First-principles data

| Compound | Space group | Case | Functional | Remark | Result |
|---|---|---|---|---|---|
| Th3As3Te | R3c | (02-21) surface | r2SCAN meta-GGA | on the As side of (02−21), with the saddle 0.21 eV below the gas | ΔE‡_diss from NH3(g) (r²SCAN) 0.00 eV |
| Ti5Si3Te | C2/c, #15 | - | r2SCAN meta-GGA | - | net spin moment 0.00 μB per atom |